Calculations on beta-WB (Cmcm) with r2SCAN + Boltzmann transport (remark: this method missed its lab check) yield a phonon-limited electrical resistivity along a at 373 K of 21.6 μΩ cm, a b-axis phonon-limited resistivity at 373 K of 16.1 μΩ cm, a c-axis phonon-limited resistivity at 373 K of 14.7 μΩ cm and a directionally averaged electron-phonon resistivity at 373 K of 17.0 μΩ cm.

Calculations on CaNi2Si (P63/mmc) with r2SCAN + Boltzmann transport (remark: this method missed its lab check) yield a phonon-limited electrical resistivity along a at 373 K of 10.7 μΩ cm, a c-axis phonon-limited resistivity at 373 K of 62.5 μΩ cm and a directionally averaged electron-phonon resistivity at 373 K of 14.8 μΩ cm.

Calculations on CaCu5 (P6/mmm) with PBEsol + Boltzmann transport (remark: the same calculation in r2SCAN missed its lab check) yield a phonon-limited electrical resistivity along a at 373 K of 8.16 μΩ cm, a c-axis phonon-limited resistivity at 373 K of 4.83 μΩ cm and a directionally averaged electron-phonon resistivity at 373 K of 6.63 μΩ cm.

With RPBE + Boltzmann transport, we obtain for Nb2AlC MAX phase (P63/mmc) (remark: the same calculation in r2SCAN missed its lab check) a phonon-limited electrical resistivity along a at 373 K of 18.1 μΩ cm, a c-axis phonon-limited resistivity at 373 K of 78.4 μΩ cm and a directionally averaged electron-phonon resistivity at 373 K of 24.4 μΩ cm.

With r2SCAN + Boltzmann transport, we obtain for CaPd5 (P6/mmm) (remark: this method missed its lab check) a phonon-limited electrical resistivity along a at 373 K of 27.8 μΩ cm, a c-axis phonon-limited resistivity at 373 K of 20.7 μΩ cm and a directionally averaged electron-phonon resistivity at 373 K of 25.0 μΩ cm.

Calculations on bct In with RPBE + Boltzmann transport yield a phonon-limited electrical resistivity along a at 373 K of 14.3 μΩ cm, a c-axis phonon-limited resistivity at 373 K of 14.4 μΩ cm and a directionally averaged electron-phonon resistivity at 373 K of 14.3 μΩ cm.

With r2SCAN + Boltzmann transport, we obtain for D023 Al3Zr (D023 structure) (remark: this method missed its lab check) a phonon-limited electrical resistivity along a at 373 K of 11.1 μΩ cm, a c-axis phonon-limited resistivity at 373 K of 21.8 μΩ cm and a directionally averaged electron-phonon resistivity at 373 K of 13.3 μΩ cm.

With r2SCAN + Boltzmann transport, we obtain for CrB-type NbB (Cmcm) (remark: this method missed its lab check) a phonon-limited electrical resistivity along a at 373 K of 17.1 μΩ cm, a b-axis phonon-limited resistivity at 373 K of 12.0 μΩ cm, a c-axis phonon-limited resistivity at 373 K of 11.2 μΩ cm and a directionally averaged electron-phonon resistivity at 373 K of 13.0 μΩ cm.

Calculations on ZrSi2-type LuGe2 with r2SCAN with spin–orbit coupling + Boltzmann transport (remark: the same calculation in r2SCAN missed its lab check) yield a phonon-limited electrical resistivity along a at 373 K of 28.8 μΩ cm, a b-axis phonon-limited resistivity at 373 K of 60.1 μΩ cm, a c-axis phonon-limited resistivity at 373 K of 21.3 μΩ cm and a directionally averaged electron-phonon resistivity at 373 K of 30.5 μΩ cm.

Calculations on CaAg2Ge2 (I4/mmm) with PBEsol + Boltzmann transport (remark: the same calculation in r2SCAN missed its lab check) yield a phonon-limited electrical resistivity along a at 373 K of 17.0 μΩ cm, a c-axis phonon-limited resistivity at 373 K of 9.67 μΩ cm and a directionally averaged electron-phonon resistivity at 373 K of 13.6 μΩ cm.

With r2SCAN + Boltzmann transport, we obtain for LaPd2Si2 (I4/mmm) (remark: this method missed its lab check) a phonon-limited electrical resistivity along a at 373 K of 32.3 μΩ cm, a c-axis phonon-limited resistivity at 373 K of 13.7 μΩ cm and a directionally averaged electron-phonon resistivity at 373 K of 22.3 μΩ cm.

With RPBE + Boltzmann transport, we obtain for theta-TaN (P-6m2) (remark: the same calculation in r2SCAN missed its lab check) a phonon-limited electrical resistivity along a at 373 K of 38.9 μΩ cm, a c-axis phonon-limited resistivity at 373 K of 61.4 μΩ cm and a directionally averaged electron-phonon resistivity at 373 K of 44.3 μΩ cm.

Calculations on LuNi4B (P6/mmm) with r2SCAN with spin–orbit coupling + Boltzmann transport (remark: the same calculation in r2SCAN missed its lab check) yield a phonon-limited electrical resistivity along a at 373 K of 35.6 μΩ cm, a c-axis phonon-limited resistivity at 373 K of 13.4 μΩ cm and a directionally averaged electron-phonon resistivity at 373 K of 22.9 μΩ cm.

Calculations on Zr4Al3 (P6/mmm) with PBEsol + Boltzmann transport (remark: the same calculation in r2SCAN missed its lab check) yield a phonon-limited electrical resistivity along a at 373 K of 42.8 μΩ cm, a c-axis phonon-limited resistivity at 373 K of 21.1 μΩ cm and a directionally averaged electron-phonon resistivity at 373 K of 31.9 μΩ cm.

With r2SCAN with spin–orbit coupling + Boltzmann transport, we obtain for α-MoSi2 (I4/mmm) (remark: the same calculation in r2SCAN missed its lab check) a phonon-limited electrical resistivity along a at 373 K of 24.9 μΩ cm, a c-axis phonon-limited resistivity at 373 K of 16.4 μΩ cm and a directionally averaged electron-phonon resistivity at 373 K of 21.3 μΩ cm.

Calculations on W5Si3 (I4/mcm) with PBEsol + Boltzmann transport (remark: the same calculation in r2SCAN missed its lab check; the mean free path is too short for Boltzmann transport to be reliable) yield a phonon-limited electrical resistivity along a at 373 K of 59.6 μΩ cm, a c-axis phonon-limited resistivity at 373 K of 72.7 μΩ cm and a directionally averaged electron-phonon resistivity at 373 K of 63.4 μΩ cm.

Calculations on Cu2Cd Laves phase (P63/mmc) with r2SCAN with spin–orbit coupling + Boltzmann transport (remark: the same calculation in r2SCAN missed its lab check) yield a phonon-limited electrical resistivity along a at 373 K of 8.19 μΩ cm, a c-axis phonon-limited resistivity at 373 K of 10.7 μΩ cm and a directionally averaged electron-phonon resistivity at 373 K of 8.88 μΩ cm.

Calculations on Ti2AlC MAX phase with RPBE + Boltzmann transport (remark: the same calculation in r2SCAN missed its lab check) yield a phonon-limited electrical resistivity along a at 373 K of 12.5 μΩ cm, a c-axis phonon-limited resistivity at 373 K of 50.0 μΩ cm and a directionally averaged electron-phonon resistivity at 373 K of 16.6 μΩ cm.

Calculations on ZrCo2Si2 (I4/mmm) with r2SCAN with spin–orbit coupling + Boltzmann transport (remark: the same calculation in r2SCAN missed its lab check) yield a phonon-limited electrical resistivity along a at 373 K of 23.3 μΩ cm, a c-axis phonon-limited resistivity at 373 K of 9.85 μΩ cm and a directionally averaged electron-phonon resistivity at 373 K of 16.0 μΩ cm.

With PBEsol + Boltzmann transport, we obtain for TaMoN (P4/nmm) (remark: the same calculation in r2SCAN missed its lab check; the phonons aren't converged; the lattice has imaginary phonons at 295 K in one or more functionals) a phonon-limited electrical resistivity along a at 373 K of 11.0 μΩ cm, a c-axis phonon-limited resistivity at 373 K of 63.6 μΩ cm and a directionally averaged electron-phonon resistivity at 373 K of 15.2 μΩ cm.

With r2SCAN + Boltzmann transport, we obtain for cuprostibite (Cu2Sb) (remark: this method missed its lab check) a phonon-limited electrical resistivity along a at 373 K of 11.1 μΩ cm, a c-axis phonon-limited resistivity at 373 K of 14.1 μΩ cm and a directionally averaged electron-phonon resistivity at 373 K of 12.0 μΩ cm.

With RPBE + Boltzmann transport, we obtain for PdCd (P4/mmm) (remark: the same calculation in r2SCAN missed its lab check) a phonon-limited electrical resistivity along a at 373 K of 6.38 μΩ cm, a c-axis phonon-limited resistivity at 373 K of 3.20 μΩ cm and a directionally averaged electron-phonon resistivity at 373 K of 4.79 μΩ cm.

Calculations on D022 HfGa3 (I4/mmm) with RPBE + Boltzmann transport (remark: the same calculation in r2SCAN missed its lab check) yield a phonon-limited electrical resistivity along a at 373 K of 15.8 μΩ cm, a c-axis phonon-limited resistivity at 373 K of 17.8 μΩ cm and a directionally averaged electron-phonon resistivity at 373 K of 16.4 μΩ cm.

Calculations on MgIn (P4/mmm) with r2SCAN + Boltzmann transport (remark: this method missed its lab check) yield a phonon-limited electrical resistivity along a at 373 K of 6.37 μΩ cm, a c-axis phonon-limited resistivity at 373 K of 7.78 μΩ cm and a directionally averaged electron-phonon resistivity at 373 K of 6.78 μΩ cm.

With r2SCAN + Boltzmann transport, we obtain for YRu2Si2 (I4/mmm) (remark: this method missed its lab check) a phonon-limited electrical resistivity along a at 373 K of 24.2 μΩ cm, a c-axis phonon-limited resistivity at 373 K of 14.5 μΩ cm and a directionally averaged electron-phonon resistivity at 373 K of 19.8 μΩ cm.

Calculations on LaOs2Si2 (I4/mmm) with RPBE + Boltzmann transport (remark: the same calculation in r2SCAN missed its lab check) yield a phonon-limited electrical resistivity along a at 373 K of 34.9 μΩ cm, a c-axis phonon-limited resistivity at 373 K of 15.9 μΩ cm and a directionally averaged electron-phonon resistivity at 373 K of 25.0 μΩ cm.

Calculations on hexagonal TaSi2 with r2SCAN + Boltzmann transport (remark: this method missed its lab check) yield a phonon-limited electrical resistivity along a at 373 K of 49.8 μΩ cm, a c-axis phonon-limited resistivity at 373 K of 27.3 μΩ cm and a directionally averaged electron-phonon resistivity at 373 K of 39.1 μΩ cm.

With RPBE + Boltzmann transport, we obtain for ScGe2 (Cmcm) (remark: the same calculation in r2SCAN missed its lab check) a phonon-limited electrical resistivity along a at 373 K of 27.0 μΩ cm, a b-axis phonon-limited resistivity at 373 K of 37.7 μΩ cm, a c-axis phonon-limited resistivity at 373 K of 18.1 μΩ cm and a directionally averaged electron-phonon resistivity at 373 K of 25.2 μΩ cm.

Calculations on ZrNi2Si2 (I4/mmm) with r2SCAN + Boltzmann transport (remark: this method missed its lab check) yield a phonon-limited electrical resistivity along a at 373 K of 20.6 μΩ cm, a c-axis phonon-limited resistivity at 373 K of 11.2 μΩ cm and a directionally averaged electron-phonon resistivity at 373 K of 16.1 μΩ cm.